Calculated properties

Boltzmann equation in r2SCAN gives rhombohedral Lu6UO12 a fraction of the phonon thermal conductivity carried by interband tunneling at 300 K (r2SCAN BTE) of 9.51 % and a r2SCAN Boltzmann-equation mean phonon linewidth relative to frequency at 300 K of 2.10 %.
Boltzmann equation in r2SCAN gives Ir3Si5 (P2_1/c) a fraction of the phonon thermal conductivity carried by interband tunneling at 300 K (r2SCAN BTE) of 4.31 % and a r2SCAN Boltzmann-equation mean phonon linewidth relative to frequency at 300 K of 0.80 %.